Simulation summary

When rhombohedral sodium metaphosphate (NaPO3) [R3m] is calculated with HSE06@PBE, the calculated band-gap energy is 4.7 eV.

We ran r²SCAN on NbMo [R-3m] and found that its volumetric mass density is 9.118 g/cm3, its average nearest-neighbor distance is 2.731 angstrom, its cell parameter a is 3.104 angstrom, its c lattice constant is 12.36 angstrom and its d_min(Mo–any atom) is 2.731 angstrom.

We ran LAK on orthorhombic CoPtRuSi6 [Imm2] and found that its density of states within about 0.2 eV of the Fermi energy is 0.170 states/eV per atom.

When fluorite-type magnesium fluoride [Fm-3m] is calculated with WC+SOC, the calculated band-gap energy is 6.3 eV. Experiment gives MgF2 (P42/mnm) a band gap of 12.2 eV.